First-principles data

Formula  Case  Theory  Remark  Quadrupole coupling C_Q of ²H [MHz]  Field-gradient asymmetry η
amorphous InGaZnO₄ (a-InGaZnO₄)  H atom (of a hydroxyl; nearest O at 0.982 and 1.90 Å; its O has Ga at 1.90 Å (which has 4 O), In at 2.32 Å (6 O)) at interstitial H (charge -1; as a hydroxyl; nearest metals Ga at 2.4 Å, Zn at 2.6 Å, In at 2.8 Å, Ga at 3.1 Å and Zn at 3.3 Å)  LAK on r2SCAN geometries  such values missed their lab check, which had only other elements; a learned potential made the glass; metals trap two of the electrons, and in HSE06 such forms are almost never as stable as charge +1; includes a lasting rearrangement of the glass  0.242  0.10